r²SCAN+rVV10 gives Cs4BiH [C2/c, no. 15] an electrons per atom (filled shells, H 1s) of 1.6 and a band centre from the valence band top (filled shells, H 1s) of -2.27 eV.